| formula | space group | system | method | result |
|---|---|---|---|---|
| Cs2AuAsCl6 | P4/mmm | - | PBEsol | computed electronic band gap 0.00 eV |
| potassium lanthanum tin oxide (KLaSn2O6) | P4/mmm | +0.8% biaxial strain parallel to (100) | MACE-MPA-0 (machine-learned potential) | V/N 14.0 Å³/atom |
| Ru7Pt3 | Amm2 | -1.2% uniaxial strain along [001] | LDA | computed electronic band gap 0.00 eV |
| CsCl-type LuHg | - | - | PBE+D3 | D(E) averaged from about 0.2 eV below to about 0.2 eV above E_F 0.699 states/eV per atom; average electron speed at the Fermi level 5.151 10⁵ m/s |